Calculations on ordered RbCl₀.₂₅Br₀.₇₅ (space group Pm3̄m) (under uniaxial strain of +1.2% in the [110] direction) with PET-MAD-S 1.6+D3(BJ) (machine-learned potential) (remark: without LO-TO splitting) yield a highest-frequency Γ mode without LO–TO splitting of 107 1/cm.